DFT results

AlZn₂CuPd₂ [#19]
functional: r2SCAN
magnetic moment per atom: 0.00 μB per atom

ZrNb₂WO₂₀As₄ [#75]
functional: r2SCAN+rVV10
remark: or more
effective hole mass mh* along the direction of largest mass: 50 m_0